DFT results

[ωB97M-V/SMD//B3LYP-D4 with no outer waters] [Sr(C2H6O7P2)(H2O)5] in aqueous solution, square antiprismatic, singlet, ligand bound by 1 alcohol OH and 2 phosphoryl O, protonated at coordinated alcohol O and phosphoryl O ×2; ligand, in any protonation state: 1-hydroxyethane-1,1-diphosphonate: q_IAO(Sr) = 1.77 e, intrinsic atomic orbital charge on the 1-hydroxyethane-1,1-diphosphonate ligand = -1.86 e, IAO charge per coordinated H2O (avg.) = 0.02 e, IAO charge on the most positive H = 0.429 e
[ωB97M-V/SMD//B3LYP-D4 with no outer waters] [Sr(C2H4O7P2)(H2O)5]²⁻ dissolved in water, distorted square antiprismatic, singlet, ligand bound by 1 alcohol OH and 2 phosphoryl O, protonated at coordinated alcohol O; ligand, in any protonation state: 1-hydroxyethane-1,1-diphosphonate: q_IAO(Sr) = 1.77 e, intrinsic atomic orbital charge on the 1-hydroxyethane-1,1-diphosphonate ligand = -3.72 e, IAO charge per coordinated H2O (avg.) = -0.01 e, IAO charge on the most positive H = 0.424 e